Task: estimate the DFT-r2SCAN result for the Pd$_\text{i}^{0}$ defect in Ag$_3$Au$_{12}$Pd in No. 123 (32-atom cell, μ$_i$ = μ$_i$(pure element)).
Answer: E$_{form}$ 3.3 eV

Task: estimate the PET-OMat-S (machine-learned potential) result for a neutral H interstitial in CsRb2Ag3Bi2 in R-3m (32-atom cell, from the pure elements).
Answer: E$_{form}$ 0.7 eV

Q: What does DFT-r2SCAN give for the V$_\text{Cd}^{0}$ defect (site 3 of 5) in ZnHg$_2$Cd$_5$S$_8$ in No. 8 (48-atom cell, μ$_i$ = μ$_i$(pure element))?
A: The E$_{form}$ is 4.3 eV.

Q: What does SCAN give for a neutral Se vacancy in Pb4SSeTe2 in R-3m (32-atom cell, from the pure elements) (remark: doubtful: it includes the strain energy of another functional's geometry)?
A: The E$_{form}$ is 2.5 eV.

Task: estimate the DFT-r2SCAN result for the V$_\text{N}^{0}$ defect (next to 3 Al and 1 Ga) in Al$_2$GaN$_2$As in No. 1 (24-atom cell, μ$_i$ = μ$_i$(pure element)) (remark: doubtful).
Answer: E$_{form}$ 4.2 eV

Q: What does DFT-PBEsol give for a neutral Si vacancy (site 2 of 2) in Si2GeN4 in P21/m (28-atom cell, from the pure elements) (remark: doubtful: the cell isn't fully relaxed)?
A: The E$_{form}$ is 11.9 eV.

Task: estimate the DFT-r2SCAN result for the V$_\text{Al}^{0}$ defect (site 1 of 2) in Al$_2$InScN$_4$ in No. 25 (32-atom cell, μ$_i$ = μ$_i$(pure element)).
Answer: E$_{form}$ 7.8 eV

Task: estimate the DFT-r2SCAN result for the V$_\text{Zn}^{0}$ defect (next to 1 Ti, 6 Zn and 7 Zr) in Zn$_6$TiZr$_5$ in No. 65 (36-atom cell, μ$_i$ = μ$_i$(pure element)).
Answer: E$_{form}$ 1.9 eV

Q: What does DFT-r2SCAN give for the V$_\text{Ni}^{0}$ defect (site 5 of 8) in Ni$_{12}$Pd$_2$PtFe in No. 25 (32-atom cell, μ$_i$ = μ$_i$(pure element))?
A: The E$_{form}$ is 1.0 eV.

Task: estimate the DFT-HSE06 result for a neutral In vacancy in Sc2InN3 in P4/mmm (48-atom cell, from the pure elements) (remark: doubtful: it includes the strain energy of another functional's geometry).
Answer: E$_{form}$ 5.8 eV

Task: estimate the PET-MAD-S 1.6 (machine-learned potential) result for the C$_\text{i}^{0}$ defect in Cu$_2$Au in No. 194 (36-atom host supercell, Cu-rich regime).
Answer: E$_{form}$ 3.4 eV

Task: estimate the DFT-r2SCAN result for the Ga$_\text{Ni}^{0}$ defect in GaNiFe$_2$ inverse Heusler alloy (32-atom cell, μ$_i$ = μ$_i$(pure element)) (remark: doubtful: it includes the strain energy of another functional's geometry).
Answer: E$_{form}$ 1.1 eV